DFT results

When a 2D sheet of Sn3Se2S2O2 is calculated with HSE03, the calculated bandgap energy is 2.3 eV.
We ran PBEsol on a neutral Sn-on-Si antisite (site 3 of 4) in SnSi4C3Ge2 (space group Cm) (30-atom cell) and found that its average outward displacement of the defect's nearest neighbors is 0.251 Å and its maximum atomic displacement in the host lattice is 0.251 Å.
When Ag3Au2InSn2 (space group Pm, no. 6) is calculated with LAK, the density of states within about 0.4 eV of the Fermi energy is 0.344 states/eV per atom.
We ran SevenNet-0 (machine-learned potential) on GdYN2(110) surface (space group P4/mmm, no. 123) (9.8 Å thick) and found that its γ_surf is 0.8 J/m^2.